Computed values

Nb₃Hf [P4/mmm] by PET-OMAD-S (machine-learned potential) -> bulk modulus 129 GPa
In₃Te₂S₂ [C2/m] by PET-OMat-S (machine-learned potential) -> bulk modulus 35 GPa
Zn₂HgCd₅Te₈ [P3m1] by GGA-PBEsol -> bulk modulus 43 GPa
CuSr₂O₂Cl [R3̄m] by PET-MAD-S 1.6+D3(BJ) (machine-learned potential) -> bulk modulus 57 GPa
RhNaTe₂ [P3̄m1] by PET-MAD-S 1.6 (machine-learned potential) -> bulk modulus 47 GPa
Cd2HgZnTeSe2S [Pm] by SevenNet-l3i5 (machine-learned potential) -> bulk modulus 45 GPa
VNbIn₂O₈ [P2] by r2SCAN meta-GGA -> bulk modulus 179 GPa
Ti5Al2 [C2/m] by GGA-PBEsol -> bulk modulus 118 GPa